| formula | symmetry | functional | remark | magnetization M [μB/atom] |
|---|---|---|---|---|
| Ca2Pd3Bi4 | I4/mmm, No. 139 | DFT-PBEsol | - | 0.00 |
| Ti4WIr3 | Im-3m | DFT-r2SCAN | the magnetic order is undecided | 0.05 |
| ordered Sn0.5Si0.5O2 | P3121, No. 152 | DFT-r2SCAN | - | 0.00 |
| CdGa4As4Se | R3m, No. 160 | HSE06+D3 | - | 0.00 |